Calculated properties

r2SCAN+rVV10 gives the etch step (*Si)2(*SiCl)Si• + CCl4(g) → (*Si)2(*SiCl)SiCl + CCl3(g) (the dangling bond taking Cl from CCl4) on (2×1)-reconstructed Si(100) surface with each dimer atom capped by a single Cl (simulation box with 1.18 nm² in-plane area) a length of the new silicon–chlorine bond in the reaction product of 2.06 Å.

r2SCAN+rVV10 gives the etch step (*N)2(*NH)SiF + HCl(g) → (*N)2SiClF···*NH2 (HCl adding across the Si-N back bond (to *NH)) on β-Si3N4(0001) with 6.0 OH and 6.0 NH per nm² (1.50 nm² cell) (remark: the surface is metastable, as it has a lower form) a length of the new silicon–chlorine bond in the reaction product of 2.33 Å and a length of the new nitrogen–hydrogen bond in the reaction product of 1.03 Å.

r2SCAN+rVV10 gives the etch step (*Si)SiCl3 + Cl2(g) → *SiCl + SiCl4(g) (Cl2 breaking the last Si-Si back bond; once the site has reacted with 2 Cl2) on Cl-terminated Si0.5Ge0.5(100)-(2×1) surface with one Cl per dimer atom (periodic surface cell, 1.22 nm² in area) (remark: includes the strain of a crowded layer; one random arrangement of the alloy) a r(Si–Cl) for the newly formed bond, product of 2.05 Å.

r2SCAN+rVV10 gives the etch step (*O)3Si(OH) + HCl(g) → (*O)2SiCl(OH) + *OH (HCl breaking the Si-O back bond) on hydroxylated low-cristobalite SiO2(101) with 4.9 non-geminal silanols per nm² (periodic surface cell, 1.63 nm² in area) a r(Si–Cl) for the newly formed bond, product of 2.07 Å and a r(O–H) for the newly formed bond, product of 0.96 Å.